Computed values

crystal & case & functional & remark & solute energy at the most stable free-surface site on either side of the fracture, relative to substitutional solution in bulk Ir (negative = segregates) [eV] \\
\hline
Si at the fcc Ir Σ5 (210)[001] symmetric tilt GB & area per solute atom of 0.83 nm² & DFT-r2SCAN & not checked against measurements; the fracture surfaces are metastable & -2.33 \\